Computed values

r2SCAN gives Ti₄NbBi₄ (I4/m) a density of 8.84 g/cm3, an energy relative to competing phases of -24 meV/atom, a cohesive energy of the solid of 4.06 eV/atom and a density of states at the Fermi level of 0.66 per eV per atom.
HSE06 predicts that Cu₂SiSe₃ (Cc) has a calculated smallest valence-to-conduction band separation at the same k-point of 1.45 eV and a calculated fundamental gap including spin–orbit effects of 1.41 eV.
r2SCAN gives AuAl (Pnma) a formation enthalpy of -0.40 eV/atom. Experiment gives AuAl (phase not stated) a formation enthalpy of -18.5 kcal/mol (298 K).
r2SCAN predicts that La₃CuO (Cmcm) (remark: the magnetic order is undecided) has a maximum on-site magnetic moment of 0.06 μ_B, a net magnetization of 0.06 T and a modulus of the electron spin polarization P(E_F) of 3 %.
a search for surface states (r2SCAN) predicts that chalcopyrite BeSiAs₂ (remark: may differ on a face or cut of like energy) has a calculated energy depth to which empty surface states extend into the bandgap of 0.73 eV, a calculated extent of occupied surface states into the band gap of 0.00 eV and a calculated portion of the bandgap spanned by surface states of 0.73 eV.
r2SCAN+rVV10 gives MnPt₂Se₆ (C2/m) a calculated ΔE (lowest direct gap − fundamental gap, free-standing 1L) of 0.07 eV, a monolayer ionization potential of 5.66 eV, a vacuum potential step across an isolated monolayer of 0.00 eV, a calculated bandgap difference ΔE_g (isolated layer minus bulk crystal) of 0.79 eV and a total magnetic moment per area of an isolated single layer of 8.8 μB per nm².
r2SCAN gives the (1 0 0) surface of Li₃BaGe₂ (C2/m) a CH₄ adsorption energy ΔE_ads in the molecular state from r2SCAN of -0.13 eV.
HSE06 gives Mn2V3O8 (C2/m) a calculated energy gap of 2.50 eV.
r2SCAN+rVV10 gives LaMgPdSi₂ (I4̄m2) a formation enthalpy of -0.80 eV/atom.
r2SCAN gives CuInSiS₄ (I4̄) an ε_∞ (r2SCAN) of 6.22.
LDA predicts that the (112̄2) surface of Ru₂B₃ (P6₃/mmc) has a surface energy σ of 3.40 J/m².
r2SCAN+rVV10 predicts that a neutral missing Te atom (VTe) in ordered Cd₀.₅Zn₀.₅Te (I4̄2d) has a change in net magnetic moment per vacancy of 0.00 μ_B.
r2SCAN predicts that TaNbSe3 (P21/m) has a formation enthalpy of -0.94 eV/atom.
r2SCAN gives PrTiN₂ (Pmmn) a mean atomic volume of 13.7 Å³/atom.
r2SCAN predicts that the (1 1 1) surface of Nb₁₅AgB₁₆ (Cmm2) has a surface energy σ of 3.12 J/m².
GW (G₀W₀@r2SCAN) gives Bi2O2S (Pnnm) (start: r²SCAN) a calculated energy gap of 1.72 eV.
r2SCANh predicts that Ag₈Cd₁₅Ga₈SnS₃₂ (P1) has a mean atomic volume of 23.6 Å³/atom.
r2SCAN+rVV10 gives Ba₁₆Sn₇CS₃₂ (P1) a calculated energy gap of 2.27 eV.
r2SCAN predicts that KCu₄(PO₄)₃ (P1̄) has a density of 4.04 g/cm3, an energy relative to competing phases of 2 meV/atom and a cohesive energy of the solid of 4.82 eV/atom.
r2SCAN predicts that the (113) surface of Ag8Al3 (C2/m) has a work function of 4.64 eV.
r2SCAN+rVV10 predicts that the (101) surface of Sc6Te2Se (C2/m) has a surface energy σ of 1.09 J/m².
r2SCAN gives the (1 1 2) surface of Hf₂Ge (I4/mcm) a surface energy σ of 2.12 J/m².
the study of doping limits (r2SCAN+rVV10, against HSE06's band edges) predicts that Ga2Te3 (Imm2) has an n-type doping limit (E_CBM − E_F) of 0.285 eV and a Fermi-level limit for hole doping, measured upward from the top of the valence band of -0.54 eV.
r2SCAN gives Al₃₂C (P4̄3m) (nonmagnetic calculation) a density of 2.77 g/cm3, a cohesive energy of the solid of 3.65 eV/atom and a density of states at the Fermi level of 0.355 per eV per atom.